Computed values

crystal  case  method  remark  ΔE_ads relative to the clean surface (positive = weaker adsorption) [eV]
HCOOH on Ru(0001) with 1.3 dmpd nm⁻² preadsorbed  1.59 nm² cell, dmpd: 2,4-dimethylpentadienyl  r2SCAN+rVV10//rev-vdW-DF2  the same calculation in rev-vdW-DF2 missed its lab check on clean surfaces; the clean surface's cell may differ in width  0.12